First-principles data

Task: estimate the PBEsol (partly with r²SCAN force constants) + T-matrix and Boltzmann transport result for a sodium dopant on a carbon site (Na_C) in 3C-SiC [F-43m] (charge state +2, 1 unpaired electron, off-center Na, free-carrier scattering neglected, defect concentration 1×10²⁰ cm⁻³) (remark: the same calculation in r2SCAN missed its lab check on dopants that give free carriers; the defect's scattering is probably a little low; leaves out scattering by the defect's spin or reorientation; from a small supercell, whose images affect the defect strongly; rough, as an atom is too loosely held to be harmonic).
Answer: lattice thermal conductivity at 300 K (with only the defect's force-constant change) 142 W/(m K)